LuInGa<sub>2</sub>O<sub>6</sub> [No. 2]; DD-r²SCANH with spin-orbit coupling; calculated band gap: 5.3 eV
Ba<sub>2</sub>RuH<sub>6</sub> [No. 225]; G0W0 with spin-orbit coupling; calculated band gap: 3.3 eV
CaPdAu [Pnma]; DFT (r2SCAN); calculated band gap: 0.0 eV
Bi<sub>2</sub>O<sub>2</sub>S [No. 58]; G0W0 with spin-orbit coupling; calculated band gap: 1.4 eV
Ti<sub>2</sub>Mo [No. 191]; DFT (r2SCAN); calculated band gap: 0.0 eV
CsInSiS<sub>4</sub> [No. 23]; DFT (r2SCAN); calculated band gap: 3.5 eV
Na<sub>3</sub>SbO<sub>4</sub> [No. 13]; hybrid DFT (HSE06); calculated band gap: 4.2 eV
Hg<sub>2</sub>GeSe<sub>4</sub> [No. 82]; DD-r²SCANH with spin-orbit coupling; calculated band gap: 1.2 eV [experiment: band gap = 1.17 eV (low-temperature tetragonal)]
Ba2CuPO [P63/mmc]; hybrid DFT (HSE06); calculated band gap: 0.2 eV
TlAsO<sub>3</sub> [No. 28]; hybrid DFT (HSE06); calculated band gap: 4.3 eV
La<sub>2</sub>BiO<sub>4</sub>Br [No. 99]; hybrid DFT (HSE06); calculated band gap: 2.9 eV
BaAsO<sub>2</sub>I [No. 40]; DD-r²SCANH with spin-orbit coupling; calculated band gap: 4.5 eV